* amorphous SiO2 surface with an OH density of 4.1 nm⁻², reaction [C2H3O2]* + Mo(NMe2)4 → NMe2* + [C2H3O2]Mo(NMe2)3 (Mo(NMe2)4 = tetrakis(dimethylamido)molybdenum) at a full inhibitor layer of acetic acid (bound by AcOH + OH* → C2H3O2* + H2O; 3.4 per nm²), 1.45 nm² supercell, gas pressure 10 Pa: transition-state theory on r2SCAN+rVV10 (remark: not checked against measurements; an unconfirmed saddle; one patch of a glass that a learned potential made; the slab has a lower form; with estimated vibrations) Arrhenius activation energy of the surface reaction starting from the adsorbed state at 250 °C 0.65 eV, log10(A / s⁻¹) for the reaction from the adsorbed state at 250 °C 13.1, log k (base 10, k in s⁻¹) for the surface reaction from the adsorbed state at 250 °C 6.8, log10(k_rev/s⁻¹) at 250 °C 5.7, log10 of the probability of reaction per gas-surface collision at 250 °C -8.9
* β-phase Si3N4(0001) covered by 6.0 OH and 6.0 NH per nm², reaction O-H* + Hf(MeCp)2Me(OMe) → O-Hf(MeCp)2(OMe)* + CH4 (Hf(MeCp)2Me(OMe) = methoxo(methyl)bis(methylcyclopentadienyl)hafnium), 1.50 nm² supercell, gas pressure 10 Pa: transition-state theory on ωB97M-V//r2SCAN+rVV10 (remark: r2SCAN+rVV10 missed its lab check on sticking probabilities; a lower path may exist; the slab has a lower form; with estimated vibrations) Arrhenius activation energy of the surface reaction starting from the adsorbed state at 250 °C 0.98 eV, log k (base 10, k in s⁻¹) for the surface reaction from the adsorbed state at 250 °C 4.7, log10(k_rev/s⁻¹) at 250 °C -11.3, log10 of the probability of reaction per gas-surface collision at 250 °C -4.4
* clean (111) facet of Cu, reaction C4H4N* + H2 → pyrrole + H* at a full inhibitor layer of pyrrole (bound by pyrrole → C4H4N* + ½ H2; 4.0 per nm²), 1.48 nm² supercell, gas pressure 10 Pa: transition-state theory on r2SCAN+rVV10 (remark: this method missed its lab check on layers' densities and losses) Arrhenius activation energy of the surface reaction starting from the adsorbed state at 250 °C 0.73 eV, log10(A / s⁻¹) for the reaction from the adsorbed state at 250 °C 9.7, log k (base 10, k in s⁻¹) for the surface reaction from the adsorbed state at 250 °C 2.6, log10(k_rev/s⁻¹) at 250 °C 0.6, Ea for desorption of the gaseous product (Arrhenius, 250 °C) 0.96 eV, log10 of the product desorption prefactor in s⁻¹ (250 °C) 17.1
* clean (0001) facet of Ru, reaction Ta(NtBu)(NMe2)3 → Ta(NtBu)(NMe2)2* + NMe2* (Ta(NtBu)(NMe2)3 = (tert-butylimido)tris(dimethylamido)tantalum) at a full inhibitor layer of (dimethylamino)trimethylsilane (bound by SiMe3(NMe2) → SiC5H14N* + ½ H2; 1.9 per nm²), less one molecule per cell,, 1.57 nm² supercell, gas pressure 10 Pa: transition-state theory on r2SCAN+rVV10 (remark: not checked against measurements; an unconfirmed saddle; with estimated vibrations) Arrhenius activation energy of the surface reaction starting from the adsorbed state at 250 °C 0.24 eV, log10(A / s⁻¹) for the reaction from the adsorbed state at 250 °C 13.1, log k (base 10, k in s⁻¹) for the surface reaction from the adsorbed state at 250 °C 10.8, log10(k_rev/s⁻¹) at 250 °C 11.5, log10 of the forward rate per site in s⁻¹ at 250 °C, ignoring the reverse reaction 4.1
* amorphous Al2O3 surface with an OH density of 7.2 nm⁻², reaction O-H* + MoCl5 → O-MoCl4* + HCl at a full inhibitor layer of bis(dimethylamino)dimethylsilane (bound by SiMe2(NMe2)2 + H* → SiC4H12N* + C2H7N; 1.8 per nm²), less one molecule per cell,, 1.11 nm² supercell, gas pressure 10 Pa: transition-state theory on rev-vdW-DF2//r2SCAN+rVV10 (remark: not checked against measurements; one patch of a glass that a learned potential made; the slab has a lower form; with estimated vibrations) Arrhenius activation energy of the surface reaction starting from the adsorbed state at 400 °C 0.53 eV, log k (base 10, k in s⁻¹) for the surface reaction from the adsorbed state at 400 °C 9.2, log10(k_rev/s⁻¹) at 400 °C 8.7, log10 of the probability of reaction per gas-surface collision at 400 °C 0.0
* clean TiN(100) surface, reaction MoF6 → MoF6* (between the inhibitors) at a full inhibitor layer of butanethiol (bound by BuSH → C4H9S* + ½ H2; 5.6 per nm²), less one molecule per cell,, 1.78 nm² supercell, gas pressure 10 Pa: transition-state theory on r2SCAN+rVV10 (remark: not checked against measurements; from a constrained structure, not a true saddle; the adsorbed precursor is ionized, so this holds only at about one per cell; the inhibitors move aside, over an unknown barrier; the reference layer relaxed to a lower form; the top may be a constrained point on the way into the layer; with estimated vibrations) Arrhenius activation energy of the surface reaction starting from the adsorbed state at 400 °C 0.19 eV, log10(A / s⁻¹) for the reaction from the adsorbed state at 400 °C 12.2, log k (base 10, k in s⁻¹) for the surface reaction from the adsorbed state at 400 °C 10.7
* clean (110) facet of W, reaction Hf(NMe2)4 → C8H23HfN4* + H* (by C-H scission; Hf(NMe2)4 = tetrakis(dimethylamido)hafnium) at a full inhibitor layer of N,N-dimethylaniline (bound by PhNMe2 → C8H10N* + ½ H2; 2.0 per nm²), 1.48 nm² supercell, gas pressure 10 Pa: transition-state theory on optB88-vdW//r2SCAN+rVV10 (remark: not checked against measurements; with estimated vibrations) Arrhenius activation energy of the surface reaction starting from the adsorbed state at 250 °C 1.30 eV, log k (base 10, k in s⁻¹) for the surface reaction from the adsorbed state at 250 °C -4.0, log10(k_rev/s⁻¹) at 250 °C 5.4, log10 of the probability of reaction per gas-surface collision at 250 °C -14.1
* amorphous HfO2 with 6.7 OH per nm², reaction O-H* + MoO2Cl2 → O-MoO2Cl* + HCl at a full inhibitor layer of acetylacetone (enol) (bound by Hacac + OH* → C5H7O2* + H2O; 3.3 per nm²), less one molecule per cell,, 1.19 nm² cell, gas at 10 Pa: transition-state theory on HSE06-D3(BJ)//r2SCAN+rVV10 (remark: not checked against measurements; from a constrained structure, not a true saddle; one patch of a glass that a learned potential made; the products lie above the transition state; with estimated vibrations) Arrhenius activation energy of the surface reaction starting from the adsorbed state at 400 °C 0.34 eV, log k (base 10, k in s⁻¹) for the surface reaction from the adsorbed state at 400 °C 10.6, log10 of the probability of reaction per gas-surface collision at 400 °C 0.0